Sr2HfZrO6 in Pmma by GGA-PBE → conduction-band effective mass 0.60 m_e
KHfPBr2 in P-6m2 by GGA-PBEsol → conduction-band effective mass 1.27 m_e